Simulation summary

Task: estimate the r2SCAN meta-GGA result for GaLiSeS [I212121, No. 24].
Answer: orientationally averaged electronic relative permittivity εr,∞ 4.967 and long-wavelength index of refraction (isotropic average) 2.229